First-principles data

At the DFT (r2SCAN) level, Ge2MoN4 in P63/mmc shows a rigidity modulus of 71 GPa and an E of 171 GPa.
At the DFT (r2SCAN) level, TiTa3Os4Ir4Zn3Al in P-43m shows a rigidity modulus of 138 GPa and an E of 354 GPa.
According to r2SCAN+rVV10, ordered Hg0.25Zn0.75Te0.25Se0.75 in R3m has a rigidity modulus of 22 GPa and an E of 60 GPa.
According to r2SCAN+rVV10, TlInBr3 in P21/c has a rigidity modulus of 4 GPa and an E of 10 GPa.
According to r2SCAN+rVV10, MnIn18Ga17As35Se in Pm has a rigidity modulus of 34 GPa.
At the DFT (r2SCAN) level, PdScO2 in R-3m shows a rigidity modulus of 55 GPa and an E of 147 GPa.
According to r2SCAN+U, ZnV3O8 in C2/c has a rigidity modulus of 45 GPa and an E of 120 GPa.
According to r2SCAN+rVV10, Cs2CuTaSe4 in Fddd has a rigidity modulus of 7 GPa and an E of 18 GPa.
According to r2SCAN+rVV10, MgSiTe3 in P-1 has a rigidity modulus of 12 GPa and an E of 33 GPa.
According to DFT (r2SCAN), KBa7Sr7Gd(O2)16 in P1 has a rigidity modulus of 33 GPa and an E of 86 GPa.
At the DFT (r2SCAN) level, PtTi4Te8 in P-3m1 shows a rigidity modulus of 28 GPa and an E of 71 GPa.
At the DFT (r2SCAN) level, Rb2Hf5TaN9 in Cm shows a rigidity modulus of 61 GPa and an E of 155 GPa.